{"formula": "the reaction H2* → 2 H* on Ir(111) precovered with 5.8 N per nm²", "case": "1.03 nm² cell", "xc": "rev-vdW-DF2", "remark": "this method missed its lab check on clean surfaces' barriers; a stray imaginary mode, so a lower structure may lie near; the saddle is mainly another motion than the bond's breaking", "activation energy (E_a) relative to the adsorbed reactant state [eV]": 0.02}